Formula, Space group, Theory, Unit-cell edge length a [Å], Unit-cell edge length b [Å], c-axis length [Å], Volumetric mass density [g cm⁻³], Mean nearest-neighbour distance [Å]
Be₂Cd₃Se₅, "Imm2, orthorhombic", r2SCAN, 3.986, 20.10, 5.890, 5.278, 2.374